Calculated properties

PBEsol predicts that MgCd<sub>4</sub>O<sub>5</sub> in P6<sub>3</sub>mc (+1.2% shear strain between [11-20] and [0001]) has an elastic strain energy of 0.124 meV atom⁻¹ and a shear component of the stress tensor of 0.212 GPa.
PBEsol gives double perovskite Ba<sub>2</sub>YNbO<sub>6</sub> (+5.4% shear strain between [110] and [001]) an elastic strain energy of 8.868 meV atom⁻¹ and a shear component of the stress tensor of 3.551 GPa.
PET-OMat-S (machine-learned potential) gives InSb-I (+3% biaxial strain in the (001) plane, other dimensions held) an elastic strain energy of 14.39 meV atom⁻¹ and a ⟨σ<sub>∥</sub>⟩ (tension positive) of 2.033 GPa.
LDA gives a two-dimensional structure of CdO (+1.2% biaxial strain in its plane) (remark: doubtful) an elastic strain energy of 6.895 meV atom⁻¹ and a mean in-plane 2D stress (positive = tensile) of 1.893 N/m.